First-principles data

MACE-MPA-0 (machine-learned potential) predicts that monoclinic In₅AlP₆ (Cm, No. 8) has a bulk modulus of 73 GPa.

EAM (force field) gives rhombohedral CoCu₂Al (R3m, No. 160) a bulk modulus of 88 GPa.

LDA gives tetragonal PbSi₂C₃ (I4̄m2, No. 119) a bulk modulus of 187 GPa.

r2SCAN gives full-Heusler TiCo₂Sn a bulk modulus of 172 GPa.

PBEsol predicts that silicon (Si) has a bulk modulus of 94 GPa. When it is measured, the bulk modulus is 98 GPa (isothermal).

r2SCAN predicts that LaAs (P63/mmc) (started as NiAs type) has a bulk modulus of 65 GPa. In experiments on LaAs (Fm-3m), the bulk modulus is 92 GPa.

PET-MAD-S 1.6 (machine-learned potential) gives monoclinic TiWCN (Cm, No. 8) a bulk modulus of 258 GPa.

PBEsol gives CsCl-type PdAl a bulk modulus of 171 GPa.

LDA predicts that rhombohedral AsAlNP (R3m, No. 160) has a bulk modulus of 96 GPa.

PBEsol gives face-centered cubic lead a bulk modulus of 48 GPa. Experiment gives it a bulk modulus of 45.8 GPa.

PET-OMat-S (machine-learned potential) gives orthorhombic FeNiGe₂ (Pmc2₁, No. 26) a bulk modulus of 131 GPa.

MACE-MPA-0 (machine-learned potential) gives cubic perovskite SrNbO₃ (Pm3̄m, No. 221) a bulk modulus of 172 GPa.

SevenNet-0 (machine-learned potential) gives trigonal HfZrSnO₆ (P3m1, No. 156) a bulk modulus of 211 GPa.

PBE+D3(BJ) predicts that W2S3Se (P3m1) has a bulk modulus of 64 GPa.

SevenNet-0 (machine-learned potential) gives trigonal NbW₂CN₂ (P3m1, No. 156) a bulk modulus of 307 GPa.

r2SCAN gives Heusler TiRu₂Al (Fm3̄m, No. 225) a bulk modulus of 226 GPa.

PET-OMAD-S (machine-learned potential) predicts that trigonal ordered Hf₁.₅Zr₁.₅Al₃C₅ (P3m1, No. 156) has a bulk modulus of 196 GPa.

PET-MAD-S 1.6 (machine-learned potential) predicts that trigonal ordered Mg₀.₅Zn₀.₅O (P3m1, No. 156) has a bulk modulus of 132 GPa.

PET-OMAD-S (machine-learned potential) predicts that rhombohedral Zn₂Ge₂N₃Cl₃ (R3, No. 146) has a bulk modulus of 102 GPa.

MACE-MPA-0 (machine-learned potential) predicts that orthorhombic CdInGaS₄ (P222, No. 16) has a bulk modulus of 36 GPa.

PET-OMat-S (machine-learned potential) gives Ge2SSe (P4/mmm) a bulk modulus of 69 GPa.

MACE-MPA-0 (machine-learned potential) gives orthorhombic ordered Mg₀.₅Hg₀.₂₅Zn₀.₂₅O (Amm2, No. 38) a bulk modulus of 92 GPa.

PBE predicts that fcc ruthenium has a bulk modulus of 308 GPa. In experiments on Ru (P63/mmc), the bulk modulus is 327.1 GPa.

PET-OMat-S (machine-learned potential) predicts that monoclinic PdAg₃Au₂Sn₂ (Pm, No. 6) has a bulk modulus of 89 GPa.

r2SCAN predicts that rock-salt InN (Fm-3m) has a bulk modulus of 186 GPa. In experiments on it, the bulk modulus is 170 GPa (rocksalt).

PBE predicts that Bi2O2Se (I4/mmm) has a bulk modulus of 77 GPa.

PBEsol predicts that GaAl2Sb3 (P3m1) has a bulk modulus of 53 GPa.

PET-OMat-S (machine-learned potential) gives L12 FeNi₃ (Pm3̄m, No. 221) a bulk modulus of 161 GPa.

PET-OMat-S (machine-learned potential) predicts that monoclinic NiPd (C2/m, No. 12) has a bulk modulus of 178 GPa.

GFN1-xTB (tight binding) gives Ga3PAs2 (P3m1) a bulk modulus of 61 GPa.

PET-OMAD-S (machine-learned potential) predicts that orthorhombic PtCu₃Al₈ (C222, No. 21) has a bulk modulus of 110 GPa.

SevenNet-l3i5 (machine-learned potential) gives tetragonal HfVO₄ (P4̄2₁m, No. 113) a bulk modulus of 208 GPa.